Computed values

## Pb2PdCl6 in P21/c
r²SCAN+rVV10 results
1D u_rms(Pb) at 298 K: 0.145 Å
1D u_rms(Pd) at 298 K: 0.118 Å
1D u_rms(Cl) at 298 K: 0.149 Å

## HfNiSi in F-43m
r2SCAN results
1D u_rms(Hf) at 298 K: 0.058 Å
1D u_rms(Ni) at 298 K: 0.063 Å
1D u_rms(Si) at 298 K: 0.065 Å

## BaLa4Cu4FeO13 in P4/m
r²SCAN+U results
1D u_rms(Ba) at 298 K: 0.094 Å
1D u_rms(La) at 298 K: 0.075 Å
1D u_rms(Cu) at 298 K: 0.069 Å
1D u_rms(Fe) at 298 K: 0.061 Å
1D u_rms(O) at 298 K: 0.092 Å

## cubic ordered Ba0.25Ca0.75F2 in Pm-3m
r2SCAN results
1D u_rms(Ba) at 298 K: 0.081 Å
1D u_rms(Ca) at 298 K: 0.087 Å
1D u_rms(F) at 298 K: 0.108 Å

## cubic ordered Mg0.125Zn0.875Se in F-43m
r2SCAN results
1D u_rms(Mg) at 298 K: 0.116 Å
1D u_rms(Zn) at 298 K: 0.115 Å
1D u_rms(Se) at 298 K: 0.100 Å

## triclinic Sm3(BO3)S3 in P-1
r2SCAN results
1D u_rms(Sm) at 298 K: 0.076 Å
1D u_rms(B) at 298 K: 0.079 Å
1D u_rms(O) at 298 K: 0.094 Å
1D u_rms(S) at 298 K: 0.082 Å

## hexagonal LuGaO3 in P63cm
r2SCAN results
1D u_rms(Lu) at 298 K: 0.059 Å
1D u_rms(Ga) at 298 K: 0.061 Å
1D u_rms(O) at 298 K: 0.069 Å

## CdI2-type TiTe2
r²SCAN+rVV10 results
1D u_rms(Ti) at 298 K: 0.097 Å
1D u_rms(Te) at 298 K: 0.087 Å

## Cu3WO6 in Pa-3
r2SCAN results
1D u_rms(Cu) at 298 K: 0.110 Å
1D u_rms(W) at 298 K: 0.063 Å
1D u_rms(O) at 298 K: 0.083 Å

## monoclinic Hg3ZrS2Cl6 in P21/c
r²SCAN+rVV10 results
1D u_rms(Hg) at 298 K: 0.157 Å
1D u_rms(Zr) at 298 K: 0.120 Å
1D u_rms(S) at 298 K: 0.140 Å
1D u_rms(Cl) at 298 K: 0.166 Å

## hexagonal YF3 in P63/m
r2SCAN results
1D u_rms(Y) at 298 K: 0.072 Å
1D u_rms(F) at 298 K: 0.090 Å

## tetragonal HoPS4 in I41/acd
r2SCAN results
1D u_rms(Ho) at 298 K: 0.098 Å
1D u_rms(P) at 298 K: 0.091 Å
1D u_rms(S) at 298 K: 0.110 Å